Simulation summary

r²SCAN gives Tc$_3$LaO$_{12}$ (R3c) an energy separation ΔE to the next valence band of 0.00 eV. r²SCAN predicts that inverse spinel Ga$_2$MgO$_4$ (Imma) has an energy separation ΔE to the next valence band of 0.07 eV.